Computed values

DFT-r2SCAN gives amorphous La50Nb25Ta25 oxide (remark: a learned potential made the glass) a zero-frequency dielectric constant of 20.608. DFT-r2SCAN gives amorphous Si0.55Al0.4Ti0.05O1.8 (remark: a learned potential made the glass) a zero-frequency dielectric constant of 5.271. DFT-r2SCAN gives amorphous Si62Al18P13Mg7 oxide (remark: a learned potential made the glass) a zero-frequency dielectric constant of 4.327. DFT-r2SCAN gives amorphous Si0.78K0.22O1.67 (remark: a learned potential made the glass) a zero-frequency dielectric constant of 5.099.